DFT results

## MoPO4 (Cmcm)
r2SCAN+U results
calculated density: 4.46 g/cc
formation energy with respect to competing phases: -93 meV/atom

## AgSe3S6 (C2)
PBE results
calculated density: 2.69 g/cc
formation energy with respect to competing phases: 45 meV/atom
atomisation energy per atom: 2.84 eV per atom

## NiMnF6 (R-3)
r2SCAN+U+rVV10 results
calculated density: 4.27 g/cc
formation energy with respect to competing phases: -87 meV/atom

## LiTl (Pm-3m)
r2SCAN results
calculated density: 8.57 g/cc
formation energy with respect to competing phases: -26 meV/atom
atomisation energy per atom: 2.08 eV per atom
density of states at the Fermi level: 0.33 per eV per atom

## Li2MgBi (Fm-3m)
r2SCAN results
calculated density: 4.93 g/cc
formation energy with respect to competing phases: 165 meV/atom
atomisation energy per atom: 2.14 eV per atom
density of states at the Fermi level: 0.32 per eV per atom

## Rb2ReI2Br4 (I4/m)
r2SCAN+rVV10 results
calculated density: 4.98 g/cc
formation energy with respect to competing phases: 9 meV/atom
atomisation energy per atom: 3.14 eV per atom

## KNaS (Pnma)
PBE results
calculated density: 2.03 g/cc
formation energy with respect to competing phases: -11 meV/atom
atomisation energy per atom: 2.76 eV per atom

## Li2InAlS4 (I-4)
r2SCAN+rVV10 results
calculated density: 2.81 g/cc
atomisation energy per atom: 4.04 eV per atom